Simulation summary

rVV10 gives Zr3TaS8 [R-3m, #166] a mean density of states in a window of roughly ±0.4 eV centred on EF of 0.325 states/eV per atom, a Voigt–Reuss–Hill shear modulus of 20.24 GPa, a Young's modulus E in the Hill approximation of 52.18 GPa, a c11 of 134.7 GPa, a c12 of 29.56 GPa and a c13 of 14.21 GPa. EV93 predicts that a (001) film of FeNi2 (approximately 9 Å thick) has a workfunction of 4.12 eV.